{"compound": "Si dangling bond (backed by two N and one O) with added Br near the interface of SiO2 on Si3N4", "system": "0.7 Å into the amorphous Si3N4 from interface 2", "method": "HISS", "remark": "one site in one model; the site was built around H, so may be tight; a lower structure may be missing; not checked against measurements", "DFT reaction energy of passivation against Br2 molecules, EF at mid-gap in amorphous Si3N4 (negative values exothermic) [eV]": -2.15, "passivation reaction energy at the midgap Fermi level of amorphous Si3N4, HBr consumed and 1/2 H2 formed (negative if exothermic) [eV]": -1.59}